spinel nickel germanate
functional: a learned potential, Reuss's bound at 300 K, on a structure that the potential relaxed and DFT didn't
MLIP-predicted bulk modulus (Reuss average) at 300 K: 208.1 GPa
measured: bulk modulus 203 GPa